{"formula": "initially bare Si(100), with buckled dimers (p(2×2)), then modified (added HF: 3.4 per nm²)", "case": "recoil ejection of F from the surface, kick along the outward normal to the F atom, which has 1 F-Si bond to the surface and is outermost, 1.18 nm² cell at 0 K", "xc": "r²SCAN", "length of its F-Si bond to the surface (before the kick) [Å]": 1.62, "Bader charge of the kicked F (before the kick) [e]": -0.86}